Simulation summary

ωB97M-V//ωB97X-D3(BJ) run on removal of a neutral OH fragment from TiF(OH)₂⁺ in vacuum to leave TiF(OH)⁺ (remark: not checked against measurements) finished: reaction energy for dissociation at 0 K = 4.30 eV
r²SCAN+rVV10//rev-vdW-DF2 run on elementary step CHOH* + * → HCO* + H* on Mo(321) (remark: the same calculation in rev-vdW-DF2 missed its lab check) finished: E_TS − E_IS, with the adsorbed reactant as initial state = 0.49 eV
DFT (r2SCAN) run on low-density non-crystalline InGaZnO₄ (mass density 5.24 g/cm³), Zn atom (bonded to 3 O; 2.88 Å from the defect) at interstitial H (charge +1; as a hydroxyl; nearest metals Ga at 2.4 Å, Zn at 2.7 Å, Zn at 2.9 Å, Zn at 2.9 Å and Ga at 3.1 Å) (remark: not checked against measurements; a learned potential made the glass; without the cell's charged background, about 0.2 eV higher per unit of positive charge; with the core hole its sign may differ) finished: initial-state Zn 1s core-level shift (CLS) from the mean Zn binding energy in the defect-free film = 0.69 eV, Zn 1s binding energy shift without final-state effects, relative to the same atom in the absence of the defect = 0.24 eV
LAK run on H on O's site in a stack of amorphous HfO2 between Ru(0001) electrodes, 1.0 Å from the electrode's outer plane at interface 1, at a site bonded to 3 Hf + 1 Ru, 10.5×10¹³ per cm² (remark: one site in one model; the defect moves or rebonds away from this site; only its sign was checked against measurements) finished: change in electron barrier height, ΔΦ_B,n (positive = higher EWF) = -0.20 eV
rev-vdW-DF2 run on hydroxylated monoclinic ZrO₂(1̄11) slab carrying 2.3 terminal OH groups, 2.3 bridging OH groups and 2.3 H₂O molecules per square nanometer, band of the wag of OH2 bonded to Zr (mixed with the rock of OH2 bonded to Zr; 3 modes per cell), 1.3 nm² cell (remark: such values missed their lab check in r2SCAN+rVV10) finished: intensity-weighted mean harmonic frequency = 1038 cm⁻¹
PBEsol on r²SCAN geometries run on zirconium carbide ZrC [Fm3̄m, no. 225], ruthenium at the carbon position, rich limits set by the pure elements or spontaneous vacancies, ignoring other compounds (remark: not checked against measurements) finished: solution energy of Ru under Zr-rich conditions, relative to bulk Ru = 5.36 eV, solution energy of Ru under C-rich conditions, relative to bulk Ru = 6.33 eV
scalar-relativistic r²SCAN run on neon–cadmium neutral-atom pair in isolation, lowest electronic state found, positive if the Cd end is positive finished: dipole moment at R = 0.5 Å = -0.42 D, dipole moment at R = 0.6 Å = -0.88 D, dipole moment at R = 0.7 Å = -1.39 D, dipole moment at R = 0.8 Å = -1.40 D, dipole moment at R = 0.9 Å = -1.32 D, dipole moment at R = 1 Å = -4.84 D
r²SCAN+rVV10 run on wurtzite AlN with Ca on 8.33% of the cation sites and Ti on 8.33% of the cation sites, stress-free, one quasi-random Al40Ca4Ti4N48 cell finished: density = 3.311 g/cm³, effective polar phonon frequency perpendicular to the c axis = 624 cm⁻¹, c-axis effective polar phonon wavenumber = 547 cm⁻¹